Compound & Case & Functional & Remark & Average bulk-referenced IP of the two surfaces [eV] \\
\hline
free-standing wz-AlN(101̄0) (bulk space group P6_3mc, thickness of 6 cation layers) & in-plane lattice constants optimized, areas taken before relaxation, unpassivated & r2SCAN+rVV10 & the same calculation in HSE06 missed its lab check; the k-mesh can miss a band edge & 6.27 \\